Relaxed structures from a DFT study of CH4 adsorbed on Al/Ir-terminated IrAl(110) precovered with 7.8 CH3 per nm²

They can include metastable forms and reference structures, such as a clean host or a free molecule. Learned potentials proposed many of the starting structures, and made any amorphous part.

A slab (Al32C9H28Ir32), relaxed in rev-vdW-DF2 with the first 32 atoms held:
101
Lattice="10.4141 0 0 -3.4714 9.8185 0 0 0 25" pbc="T T F"
Ir 0.868 1.227 6
Al 3.471 1.227 6
Ir 6.075 1.227 6
Al 8.678 1.227 6
Al 0 3.682 6
Ir 2.603 3.682 6
Al 5.207 3.682 6
Ir 7.81 3.682 6
Ir -0.868 6.136 6
Al 1.736 6.136 6
Ir 4.339 6.136 6
Al 6.943 6.136 6
Al -1.736 8.591 6
Ir 0.868 8.591 6
Al 3.471 8.591 6
Ir 6.075 8.591 6
Al 0 0 8.126
Ir 2.603 0 8.126
Al 5.207 0 8.126
Ir 7.81 0 8.126
Ir -0.868 2.455 8.126
Al 1.736 2.455 8.126
Ir 4.339 2.455 8.126
Al 6.943 2.455 8.126
Al -1.736 4.909 8.126
Ir 0.868 4.909 8.126
Al 3.471 4.909 8.126
Ir 6.075 4.909 8.126
Ir -2.603 7.364 8.126
Al 0 7.364 8.126
Ir 2.603 7.364 8.126
Al 5.207 7.364 8.126
Ir 0.851 1.239 10.207
Ir 6.091 1.216 10.207
Ir 2.62 3.67 10.207
Ir 7.794 3.694 10.207
Ir -0.851 6.124 10.207
Ir 4.323 6.148 10.207
Ir 0.851 8.603 10.207
Ir 6.091 8.58 10.207
Al 3.471 1.227 10.306
Al 8.679 1.228 10.306
Al 0 3.682 10.306
Al 5.207 3.682 10.306
Al 1.736 6.136 10.305
Al 6.943 6.136 10.305
Al -1.736 8.591 10.305
Al 3.472 8.591 10.304
Al 0 0 12.408
Al 5.207 -0.001 12.407
Ir 7.801 0.006 12.397
Ir -0.858 2.448 12.397
Al 1.736 2.454 12.408
Ir 4.33 2.461 12.398
Al 6.943 2.454 12.407
Al -1.735 4.909 12.407
Ir 0.859 4.916 12.397
Al 3.472 4.909 12.407
Ir 6.085 4.902 12.397
Al 0.001 7.364 12.407
Ir 2.615 7.357 12.393
Al 5.208 7.364 12.407
Ir 7.801 7.37 12.395
Ir -0.858 9.811 12.397
C 2.188 0.291 14.508
C 4.755 2.159 14.509
C 9.126 2.752 14.507
C 1.277 4.624 14.511
C 5.661 5.205 14.508
C -2.18 7.066 14.502
C 2.176 7.668 14.498
C 4.751 9.525 14.508
H 9.191 0.108 14.838
H 4.699 1.112 14.836
H 2.242 1.338 14.836
H 8.157 2.35 14.834
H 5.724 2.56 14.837
H 1.225 3.577 14.84
H -1.234 3.8 14.834
H 4.691 4.804 14.836
H 2.244 5.031 14.839
H 8.184 6.018 14.831
H 5.716 6.252 14.835
H 1.206 7.267 14.823
H -1.212 7.47 14.825
H 4.694 8.477 14.836
H 2.227 8.716 14.826
H -2.252 9.706 14.836
H 7.441 0.258 15.053
H -0.508 2.202 15.055
H 3.975 2.711 15.055
H 6.441 4.653 15.054
H 0.493 5.174 15.052
H 2.953 7.12 15.052
H 7.454 7.615 15.052
H -0.503 9.558 15.054
H 0.476 8.334 17.34
H 0.759 6.568 17.412
H -0.915 7.206 17.355
C 0.099 7.383 17.735
H 0.078 7.424 18.829

A slab (Al32C9H28Ir32), relaxed in rev-vdW-DF2 with the first 32 atoms held:
101
Lattice="10.4141 0 0 -3.4714 9.8185 0 0 0 25" pbc="T T F"
Ir 0.868 1.227 6
Al 3.471 1.227 6
Ir 6.075 1.227 6
Al 8.678 1.227 6
Al 0 3.682 6
Ir 2.603 3.682 6
Al 5.207 3.682 6
Ir 7.81 3.682 6
Ir -0.868 6.136 6
Al 1.736 6.136 6
Ir 4.339 6.136 6
Al 6.943 6.136 6
Al -1.736 8.591 6
Ir 0.868 8.591 6
Al 3.471 8.591 6
Ir 6.075 8.591 6
Al 0 0 8.126
Ir 2.603 0 8.126
Al 5.207 0 8.126
Ir 7.81 0 8.126
Ir -0.868 2.455 8.126
Al 1.736 2.455 8.126
Ir 4.339 2.455 8.126
Al 6.943 2.455 8.126
Al -1.736 4.909 8.126
Ir 0.868 4.909 8.126
Al 3.471 4.909 8.126
Ir 6.075 4.909 8.126
Ir -2.603 7.364 8.126
Al 0 7.364 8.126
Ir 2.603 7.364 8.126
Al 5.207 7.364 8.126
Ir 0.851 1.239 10.207
Ir 6.091 1.216 10.207
Ir 2.62 3.67 10.207
Ir 7.794 3.693 10.207
Ir -0.851 6.124 10.207
Ir 4.323 6.148 10.207
Ir 0.851 8.603 10.207
Ir 6.092 8.579 10.207
Al 3.471 1.228 10.305
Al 8.678 1.227 10.305
Al 0 3.682 10.306
Al 5.207 3.682 10.306
Al 1.735 6.136 10.306
Al 6.943 6.137 10.305
Al -1.736 8.591 10.305
Al 3.471 8.591 10.304
Al 5.206 0.001 12.407
Ir 7.798 0.007 12.393
Al 10.412 0 12.407
Ir -0.861 2.448 12.398
Al 1.734 2.455 12.407
Ir 4.328 2.462 12.397
Al 6.941 2.455 12.408
Al -1.737 4.91 12.408
Ir 0.857 4.917 12.397
Al 3.47 4.91 12.407
Ir 6.083 4.904 12.398
Al -0.001 7.364 12.407
Ir 2.612 7.358 12.397
Al 5.206 7.365 12.407
Ir 7.8 7.372 12.395
Ir -0.859 9.813 12.395
C 2.185 0.292 14.504
C 4.756 2.158 14.507
C 9.145 2.733 14.514
C 1.292 4.61 14.505
C 5.666 5.202 14.511
C -2.175 7.064 14.503
C 2.195 7.656 14.51
C 4.77 9.511 14.497
H 9.212 0.091 14.821
H 4.7 1.11 14.833
H 2.236 1.339 14.835
H 8.178 2.328 14.843
H 5.726 2.558 14.834
H 1.24 3.562 14.832
H -1.214 3.779 14.845
H 4.697 4.803 14.84
H 2.262 5.012 14.832
H 8.186 6.015 14.83
H 5.724 6.25 14.838
H 1.227 7.254 14.839
H -1.206 7.466 14.829
H 4.718 8.462 14.823
H 2.251 8.703 14.838
H -2.255 9.706 14.828
H 7.466 0.241 15.052
H -0.484 2.18 15.053
H 3.977 2.709 15.054
H 6.446 4.649 15.054
H 0.513 5.16 15.055
H 2.977 7.104 15.053
H 7.461 7.613 15.053
H -0.506 9.56 15.051
H 6.378 8.618 17.326
H 9.743 0.585 17.41
H -2.54 9.603 17.363
C 6.844 9.525 17.732
H 6.85 9.473 18.826

A slab (Al32C9H28Ir32), relaxed in rev-vdW-DF2 with the first 32 atoms held:
101
Lattice="10.4141 0 0 -3.4714 9.8185 0 0 0 25" pbc="T T F"
Ir 0.868 1.227 6
Al 3.471 1.227 6
Ir 6.075 1.227 6
Al 8.678 1.227 6
Al 0 3.682 6
Ir 2.603 3.682 6
Al 5.207 3.682 6
Ir 7.81 3.682 6
Ir -0.868 6.136 6
Al 1.736 6.136 6
Ir 4.339 6.136 6
Al 6.943 6.136 6
Al -1.736 8.591 6
Ir 0.868 8.591 6
Al 3.471 8.591 6
Ir 6.075 8.591 6
Al 0 0 8.126
Ir 2.603 0 8.126
Al 5.207 0 8.126
Ir 7.81 0 8.126
Ir -0.868 2.455 8.126
Al 1.736 2.455 8.126
Ir 4.339 2.455 8.126
Al 6.943 2.455 8.126
Al -1.736 4.909 8.126
Ir 0.868 4.909 8.126
Al 3.471 4.909 8.126
Ir 6.075 4.909 8.126
Ir -2.603 7.364 8.126
Al 0 7.364 8.126
Ir 2.603 7.364 8.126
Al 5.207 7.364 8.126
Ir 0.851 1.239 10.207
Ir 6.092 1.215 10.207
Ir 2.62 3.67 10.207
Ir 7.794 3.694 10.207
Ir -0.851 6.125 10.207
Ir 4.323 6.148 10.207
Ir 0.85 8.603 10.207
Ir 6.091 8.579 10.207
Al 3.471 1.227 10.305
Al 8.679 1.228 10.306
Al 0 3.682 10.306
Al 5.207 3.682 10.305
Al 1.736 6.136 10.304
Al 6.943 6.137 10.306
Al -1.736 8.591 10.306
Al 3.471 8.591 10.305
Al 0.001 0 12.408
Al 5.208 -0.001 12.406
Ir 7.801 0.006 12.397
Ir -0.858 2.448 12.398
Al 1.736 2.455 12.408
Ir 4.33 2.462 12.395
Al 6.943 2.454 12.407
Al -1.735 4.909 12.407
Ir 0.859 4.916 12.397
Al 3.472 4.909 12.407
Ir 6.085 4.902 12.397
Al 0.001 7.364 12.407
Ir 2.614 7.355 12.393
Al 5.208 7.363 12.408
Ir 7.802 7.37 12.398
Ir -0.857 9.812 12.397
C 2.192 0.294 14.509
C 4.762 2.156 14.502
C 9.128 2.751 14.508
C 1.282 4.621 14.509
C 5.658 5.202 14.508
C -2.186 7.07 14.508
C 2.172 7.668 14.498
C 4.744 9.528 14.51
H 9.186 0.106 14.84
H 4.703 1.108 14.825
H 2.248 1.342 14.836
H 8.158 2.351 14.835
H 5.733 2.552 14.831
H 1.228 3.574 14.838
H -1.229 3.798 14.835
H 4.689 4.8 14.835
H 2.251 5.024 14.836
H 8.173 6.022 14.836
H 5.713 6.25 14.836
H 1.2 7.272 14.825
H -1.217 7.472 14.836
H 4.68 8.482 14.839
H 2.228 8.716 14.822
H -2.248 9.712 14.837
H 7.436 0.268 15.051
H -0.507 2.198 15.055
H 3.984 2.708 15.052
H 6.438 4.651 15.054
H 0.501 5.173 15.053
H 2.948 7.118 15.052
H 7.448 7.621 15.055
H -0.498 9.562 15.054
H 1.129 8.998 17.344
H 5.038 0.917 17.353
H 2.85 9.486 17.414
C 1.833 9.743 17.736
H 1.787 9.748 18.831

A slab (Al32C9H28Ir32), relaxed in rev-vdW-DF2 with the first 32 atoms held:
101
Lattice="10.4141 0 0 -3.4714 9.8185 0 0 0 25" pbc="T T F"
Ir 0.868 1.227 6
Al 3.471 1.227 6
Ir 6.075 1.227 6
Al 8.678 1.227 6
Al 0 3.682 6
Ir 2.603 3.682 6
Al 5.207 3.682 6
Ir 7.81 3.682 6
Ir -0.868 6.136 6
Al 1.736 6.136 6
Ir 4.339 6.136 6
Al 6.943 6.136 6
Al -1.736 8.591 6
Ir 0.868 8.591 6
Al 3.471 8.591 6
Ir 6.075 8.591 6
Al 0 0 8.126
Ir 2.603 0 8.126
Al 5.207 0 8.126
Ir 7.81 0 8.126
Ir -0.868 2.455 8.126
Al 1.736 2.455 8.126
Ir 4.339 2.455 8.126
Al 6.943 2.455 8.126
Al -1.736 4.909 8.126
Ir 0.868 4.909 8.126
Al 3.471 4.909 8.126
Ir 6.075 4.909 8.126
Ir -2.603 7.364 8.126
Al 0 7.364 8.126
Ir 2.603 7.364 8.126
Al 5.207 7.364 8.126
Ir 0.851 1.239 10.207
Ir 6.091 1.216 10.207
Ir 2.62 3.67 10.207
Ir 7.794 3.693 10.207
Ir -0.851 6.124 10.207
Ir 4.323 6.148 10.207
Ir 0.851 8.603 10.207
Ir 6.091 8.58 10.207
Al 3.471 1.228 10.306
Al 8.679 1.227 10.306
Al 0 3.682 10.306
Al 5.207 3.682 10.306
Al 1.736 6.136 10.305
Al 6.942 6.136 10.305
Al -1.736 8.591 10.305
Al 3.472 8.591 10.305
Al -0.001 0 12.407
Al 5.207 0 12.407
Ir 7.8 0.007 12.397
Ir -0.859 2.448 12.398
Al 1.736 2.455 12.408
Ir 4.329 2.461 12.398
Al 6.942 2.455 12.407
Al -1.736 4.91 12.407
Ir 0.859 4.917 12.397
Al 3.471 4.909 12.407
Ir 6.084 4.903 12.397
Al 0 7.364 12.407
Ir 2.614 7.357 12.394
Al 5.207 7.364 12.407
Ir 7.799 7.37 12.394
Ir -0.859 9.811 12.397
C 2.193 0.286 14.51
C 4.757 2.159 14.508
C 9.13 2.749 14.508
C 1.283 4.619 14.508
C 5.663 5.204 14.508
C -2.175 7.06 14.499
C 2.181 7.662 14.501
C 4.753 9.523 14.508
H 9.194 0.106 14.836
H 4.703 1.111 14.835
H 2.244 1.333 14.839
H 8.161 2.348 14.836
H 5.726 2.561 14.835
H 1.229 3.571 14.837
H -1.228 3.797 14.836
H 4.694 4.803 14.837
H 2.252 5.022 14.836
H 8.188 6.012 14.827
H 5.719 6.251 14.835
H 1.213 7.257 14.826
H -1.206 7.462 14.824
H 4.698 8.475 14.835
H 2.23 8.71 14.83
H -2.244 9.697 14.839
H 7.444 0.256 15.054
H -0.503 2.198 15.055
H 3.977 2.709 15.054
H 6.443 4.652 15.053
H 0.503 5.17 15.053
H 2.961 7.113 15.051
H 7.461 7.608 15.052
H -0.493 9.556 15.052
H -0.376 6.467 17.322
H 1.001 7.61 17.393
H -0.681 8.23 17.388
C -0.025 7.421 17.733
H -0.046 7.376 18.828
